First-principles data

K<sub>2</sub>Pt(NO<sub>2</sub>)<sub>3</sub>Cl<sub>3</sub> (P2<sub>1</sub>/m, monoclinic), (011) surface
functional: band alignment in G0W0 (on r2SCAN's bands)
G0W0 ionization potential: 8.42 eV
electron affinity χ of the lowest-energy surface from G_0W_0: 3.22 eV

tetragonal bismuth oxychloride (P4/nmm, tetragonal), (001) surface
functional: band alignment in G0W0 (on r2SCAN's bands)
G0W0 ionization potential: 8.71 eV
electron affinity χ of the lowest-energy surface from G_0W_0: 4.69 eV

Tl<sub>5</sub>TeI<sub>3</sub> (P1, triclinic), (011) surface
functional: band alignment in G0W0 (on r2SCAN's bands)
G0W0 ionization potential: 5.84 eV
electron affinity χ of the lowest-energy surface from G_0W_0: 3.54 eV

SrCdSnS<sub>4</sub> (I-4, tetragonal), (100) surface
functional: band alignment in G0W0 (on r2SCAN's bands)
G0W0 ionization potential: 7.45 eV
E<sub>vac</sub> − E<sub>CBM</sub> (G_0W_0): 4.44 eV

ZnBeTe2 (Pmn21), (010) surface
functional: band alignment in G0W0 (on r2SCAN's bands)
G0W0 ionization potential: 6.10 eV
electron affinity χ of the lowest-energy surface from G_0W_0: 3.09 eV

BeCrO4 (I-4), (100) surface
functional: band alignment in G0W0 (on r2SCAN's bands)
G0W0 ionization potential: 10.27 eV
electron affinity χ of the lowest-energy surface from G_0W_0: 5.22 eV

GaAlSeS<sub>2</sub> (P-3m1, trigonal), (0001) surface
functional: band alignment in G0W0 (on r2SCAN's bands)
G0W0 ionization potential: 8.41 eV
electron affinity χ of the lowest-energy surface from G_0W_0: 5.46 eV

TaIrGe (F-43m, cubic), (110) surface
functional: band alignment in G0W0 (on r2SCAN's bands)
G0W0 ionization potential: 5.29 eV
electron affinity χ of the lowest-energy surface from G_0W_0: 3.97 eV

2H-SiC (P63mc), (10-10) surface
functional: band alignment in G0W0 (on r2SCAN's bands)
G0W0 ionization potential: 6.69 eV
electron affinity χ of the lowest-energy surface from G_0W_0: 3.19 eV
experimental value: SiC (4H, P63mc): electron affinity = 3.2 eV; SiC (cubic, F-43m): ionisation energy = 7 eV (photoemission threshold)

β-tantalum oxynitride (P2<sub>1</sub>/c, monoclinic), (11-1) surface
functional: band alignment in G0W0 (on r2SCAN's bands)
G0W0 ionization potential: 7.39 eV
electron affinity χ of the lowest-energy surface from G_0W_0: 4.41 eV

NbIO6 (R-3), (11-20) surface
functional: band alignment in G0W0 (on r2SCAN's bands)
G0W0 ionization potential: 9.35 eV
E<sub>vac</sub> − E<sub>CBM</sub> (G_0W_0): 6.01 eV

SrBi2O6 (P-31m), (0001) surface
functional: band alignment in G0W0 (on r2SCAN's bands)
G0W0 ionization potential: 6.73 eV
electron affinity χ of the lowest-energy surface from G_0W_0: 3.60 eV

YRhTe (F-43m, cubic), (110) surface
functional: band alignment in G0W0 (on r2SCAN's bands)
G0W0 ionization potential: 3.81 eV
E<sub>vac</sub> − E<sub>CBM</sub> (G_0W_0): 3.06 eV

PbGeS<sub>2</sub> (P-1, triclinic), (001) surface
functional: band alignment in G0W0 (on r2SCAN's bands)
G0W0 ionization potential: 5.21 eV
electron affinity χ of the lowest-energy surface from G_0W_0: 3.51 eV

SrPbTeO<sub>6</sub> (P312, trigonal), (0001) surface
functional: band alignment in G0W0 (on r2SCAN's bands)
G0W0 ionization potential: 6.57 eV
electron affinity χ of the lowest-energy surface from G_0W_0: 2.59 eV

PbBi2Nb2O9 (I4/mmm), (001) surface
functional: band alignment in G0W0 (on r2SCAN's bands)
G0W0 ionization potential: 5.74 eV
electron affinity χ of the lowest-energy surface from G_0W_0: 3.18 eV

NaAg2TaS4 (I-42m), (001) surface
functional: band alignment in G0W0 (on r2SCAN's bands)
G0W0 ionization potential: 7.11 eV
E<sub>vac</sub> − E<sub>CBM</sub> (G_0W_0): 4.17 eV

HfW<sub>2</sub>O<sub>8</sub> (hafnium tungstate) (P-3m1, trigonal), (0001) surface, against: GaAs
functional: band alignment in G0W0 (on r2SCAN's bands)
G0W0 ionization potential: 10.53 eV
E<sub>vac</sub> − E<sub>CBM</sub> (G_0W_0): 4.50 eV
G₀W₀ CBO vs. GaAs: -0.34 eV
G₀W₀ VBO for holes coming from GaAs: 4.80 eV
limiting energy barrier from GaAs calculated with one-shot GW: -0.34 eV

NbO<sub>2</sub>Br (niobium dioxide bromide) (Cmcm, orthorhombic), (010) surface
functional: band alignment in G0W0 (on r2SCAN's bands)
G0W0 ionization potential: 8.36 eV
electron affinity χ of the lowest-energy surface from G_0W_0: 5.85 eV

Ca<sub>2</sub>(O<sub>2</sub>)Cl<sub>2</sub> (C2/m, monoclinic), (001) surface
functional: band alignment in G0W0 (on r2SCAN's bands)
G0W0 ionization potential: 9.36 eV
electron affinity χ of the lowest-energy surface from G_0W_0: 3.06 eV

ZnInIO<sub>6</sub> (P321, trigonal), (10-10) surface
functional: band alignment in G0W0 (on r2SCAN's bands)
G0W0 ionization potential: 9.91 eV
electron affinity χ of the lowest-energy surface from G_0W_0: 6.43 eV

AgGaP<sub>2</sub>S<sub>6</sub> (C2, monoclinic), (001) surface
functional: band alignment in G0W0 (on r2SCAN's bands)
G0W0 ionization potential: 6.67 eV
electron affinity χ of the lowest-energy surface from G_0W_0: 4.67 eV

InOBr (indium oxybromide) (P4/nmm, tetragonal), (001) surface
functional: band alignment in G0W0 (on r2SCAN's bands)
G0W0 ionization potential: 8.92 eV
electron affinity χ of the lowest-energy surface from G_0W_0: 5.59 eV

ordered CdTe<sub>0.75</sub>S<sub>0.25</sub> (Pmm2, orthorhombic), (010) surface
functional: band alignment in G0W0 (on r2SCAN's bands)
G0W0 ionization potential: 6.27 eV
electron affinity χ of the lowest-energy surface from G_0W_0: 4.72 eV